Formula; Symmetry; System; Theory; Remark; Result
MnTi3S8; R-3m, No. 166; -; r2SCAN+rVV10; -; "E_exf per unit area 18.6 meV/Å^2; energy per atom required to isolate a layer from the bulk 61 meV/atom; exfoliation energy for a more favorable stacking order 20.9 meV/Å^2; depth of the monolayer valence band maximum below the vacuum level 6.01 eV; 1L electron affinity 5.82 eV"
Sc11Nb3O24; P1, No. 1; Er incorporated on the Sc sublattice, Wyckoff position 1a at (0.18, 0.36, 0.88), chemical potentials most favourable to the defect; r2SCAN with HSE06 band edges; further charges may be stable; formation energy at the VBM for charge state 0 0.53 eV
ScHf3C2S2; P3m1; neutral S vacancy, site 1a at 0 0 0.65, S-rich; r²SCAN; -; ΔE_f 4.44 eV
HgZn2S3; Fdd2; Hg vacancy; r2SCAN with HSE06 band edges; -; emission FWHM at 300 K for electron capture in charge state -1 0.33 eV
CsCl-type TiRh; -; (111)-oriented surface, top layer half a plane of Ti, then Rh; r²SCAN; -; surface formation energy 1.91 J m⁻²
Y2Cu3Ga4Al; P-4m2, No. 115; (001)-oriented surface, top layer Cu, then 2 Ga and, on the other side, top layer Y, then Ga; r²SCAN; -; "average surface energy 1.59 J m⁻²; azimuthally averaged mean surface stress (tensile > 0) 0.6 N/m"
strontium stannate; Imma, No. 74; O self-interstitial; r2SCAN with HSE06 band edges; "further charges may be stable; The perfect crystal gains by a distortion that a defect or a carrier set off in another calculation, so it is probably unstable at 0 K, and these numbers are for the undistorted form"; "charge-state transition level (+/0) referenced to the VBM 1.04 eV; donor ionization energy (+/0) 2.43 eV; charge-state transition level (0/2-) referenced to the VBM 2.77 eV; charge-state transition level (0/2-) under the CBM 0.70 eV"
alpha-quartz SiO2; P3221; Ge on Si's site next to Sn on Si's site; HSE; "the host may rearrange around Ge_Si–Sn_Si(-2); a lower state of Ge_Si–Sn_Si(-2) may be missing"; "charge-state transition level (-/2-) referenced to the VBM 6.46 eV; charge-state transition level (-/2-) under the CBM 1.33 eV"